At the LAK on r²SCAN geometries level, an O atom (bonded to 2 In, 1 Ga and 1 Zn; 3.01 Å from the defect) at interstitial H (charge +1; as a hydroxyl; nearest metals Zn at 2.5 Å, Ga at 2.5 Å, In at 2.6 Å, Zn at 2.6 Å and In at 2.9 Å) in non-crystalline InGaZnO$_{4}$ (remark: such values missed their lab check; a learned potential made the glass; includes a lasting rearrangement of the glass) shows a ¹⁷O NMR quadrupolar coupling parameter C_Q of -2.34 MHz.